DFT results

We ran WC on the strontium gold oxide SrAuO₂ (C2/m, no. 12) (-1% uniaxial strain parallel to [010]) and found that its strain energy E_s is 0.716 meV/atom and its uniaxial tensile stress (negative in compression) is -1.507 GPa.
We ran DFT (LDA) on Ti2Ta2Se7Te (Pm) (-2% biaxial strain in the (001) plane) and found that its average DOS within approximately ±0.4 eV of the Fermi level is 0.460 states/eV per atom.
When PdAuAg₂Sn₆ intermetallic (P2, no. 3) (uniaxial [100] strain of +1.6%, laterally clamped) is calculated with DFT-r2SCAN, the mean nearest-neighbour distance is 2.783 Å, the shortest Sn–neighbor distance in the first coordination shell is 2.732 Å and the distance from Sn to its farthest first-shell neighbor is 3.503 Å.
We ran MACE-MPA-0 (machine-learned potential) on TiTa4 (Fmmm) and found that its volume per atom is 18.0 Å³/atom.
We ran r2SCAN+SOC on Ti₅WRe₄ intermetallic (P4/mmm, no. 123) (under 4 GPa) and found that its average DOS within approximately ±0.2 eV of the Fermi level is 0.959 states/eV per atom.
We ran SOGGA11 on the niobium gallium carbide Nb₂GaC (R3m, no. 160) and found that its calculated bandgap is 0.00 eV.
When the indium aluminum antimonide InAl₂Sb₃ (Imm2, no. 44) is calculated with DFT-r2SCAN, the harmonic mean of the directional hole effective masses is 0.175 mₑ.
When ZrAl3-type Pd3In (I4/mmm) (+1.5% uniaxial strain along [001], other dimensions held) is calculated with PET-OMat-S (machine-learned potential), the strain energy E_s is 1.889 meV/atom and the uniaxial tensile stress (negative in compression) is 2.453 GPa.
We ran DFT-r2SCAN on CaPt2ZnGe (P4/nmm) and found that its calculated bandgap is 0.00 eV.
When Fe₂RuMn₃Ni₂ intermetallic (R3m, no. 160) is calculated with PET-OMat-S (machine-learned potential), the volume per atom is 11.5 Å³/atom.
When CoNi intermetallic (Pmma, no. 51) is calculated with DFT-PBEsol, the orbital moment m_orb of the most strongly magnetic element is 0.070 μB.
We ran DFT-HSE06 on PtCo₃Pd intermetallic (Imm2, no. 44) (in the unit cell of FeCo₃Pd) and found that its calculated bandgap is 0.00 eV.
We ran DFT-HSE06 on As2 O8 Pb1 Ti1 (C2/m, no. 12) (+4.5% biaxial strain in (010), no Poisson relaxation) (remark: doubtful) and found that its harmonic mean of the directional hole effective masses is 2.387 mₑ.
When HfNi₂Ru₄Zn intermetallic (Amm2, no. 38) is calculated with AM05, the average DOS within approximately ±0.2 eV of the Fermi level is 0.939 states/eV per atom.
We ran DFT-r2SCAN on Ge7 S1 Se5 Te1 (R3m, no. 160) and found that its E_form is -0.14 eV/atom.
When MgPtNiIn intermetallic (F4̄3m, no. 216) (+2% uniaxial strain parallel to [111]) is calculated with DFT-PBEsol, the average DOS within approximately ±0.2 eV of the Fermi level is 0.514 states/eV per atom, the average Fermi velocity is 6.625 10⁵ m/s, the strain energy E_s is 3.204 meV/atom and the uniaxial tensile stress (negative in compression) is 3.419 GPa.
When the barium titanium selenide BaTiSe₃ (P3m1, no. 156) ([0001], [112̄0] shear strain component = +4.5%) is calculated with DFT-PBEsol (remark: doubtful), the static k value is 25.3.
When ordered Cd₀.₂₅Hg₀.₂₅Zn₀.₅Se₀.₁₂₅S₀.₈₇₅ (Pm, no. 6) ([010], [001] shear strain component = +1.5%) is calculated with DFT-r2SCAN, the mean nearest-neighbour distance is 2.393 Å, the shortest Zn–neighbor distance in the first coordination shell is 2.313 Å and the distance from Zn to its farthest first-shell neighbor is 2.492 Å.
We ran DSH on the zinc lutetium aluminum sulfide ZnLuAlS₄ (I4̄, no. 82) and found that its calculated lowest direct bandgap is 4.420 eV.
We ran TM on ordered Hf₀.₅Zr₀.₅Sb₀.₅P₀.₅ (P6̄m2, no. 187) and found that its average DOS within approximately ±0.2 eV of the Fermi level is 0.216 states/eV per atom.
When the lutetium cobalt gallium oxide LuCoGaO₄ (Cm, no. 8) is calculated with r2SCAN+rVV10, the maximum spin magnetic moment on a single atom is 2.517 μB.
When ZrCuAl intermetallic (Imma, no. 74) (+1.5% uniaxial strain parallel to [010]) is calculated with EAM (force field), the volume per atom is 16.5 Å³/atom.
When ordered Ta₀.₇₅Nb₀.₂₅FeCoGa (P4̄3m, no. 215) (-1.5% (111) biaxial strain) is calculated with DFT-PBEsol, the total magnetic moment per atom is 0.25 Bohr magnetons per atom.
We ran DFT-PBEsol on MgZnHg4Se6 (Cm) and found that its volume per atom is 27.3 Å³/atom.
We ran DFT-PBEsol on the lanthanum indium gallium germanide La₆In₂GaGe (F222, no. 22) and found that its average DOS within approximately ±0.2 eV of the Fermi level is 0.755 states/eV per atom.
We ran PBEsol+DMFT on MnAg₂ intermetallic (C2/m, no. 12) and found that its maximum PM-phase persistent d-shell moment is 3.875 μB and its maximum instantaneous local moment of a d shell is 3.941 μB.
We ran SevenNet-l3i5 (machine-learned potential) on Y2CoPt3Si4 (P-4m2) and found that its elastic stiffness c44 is 43.47 GPa, its ν_VRH is 0.384, its polycrystalline longitudinal elastic wave velocity v_l is 4.669 km/s, its shear sound speed (polycrystalline) is 2.026 km/s and its Debye temperature (elastic) is 266.3 K.
When F1 H4 Na5 (R3̄m, no. 166) (+1% (0001) biaxial strain) is calculated with mBJ, the electron band mass is 0.66 mₑ.
When the lutetium iron germanide LuFeGe₂ (Cmcm, no. 63) (-3% (001) biaxial strain) is calculated with DFT-PBEsol, the average DOS within approximately ±0.2 eV of the Fermi level is 0.836 states/eV per atom, the strain energy E_s is 9.235 meV/atom and the direction-averaged in-plane stress σ_ip (positive for tension) is -2.976 GPa.
When WMn₂Ni intermetallic (P4/mmm, no. 123) is calculated with PBEsol+SOC, the average DOS within approximately ±0.2 eV of the Fermi level is 0.872 states/eV per atom, the maximum spin magnetic moment on a single atom is 0.852 μB and the maximum on-site orbital magnetic moment (absolute value) is 0.010 μB.
We ran r2SCAN+SOC on As1 Ge3 Mo1 V1 (Cm, no. 8) and found that its volume per atom is 14.9 Å³/atom.
When Ge1 Sc2 Te1 (P3̄m1, no. 164) is calculated with DFT-PBEsol, the E_form is -0.95 eV/atom.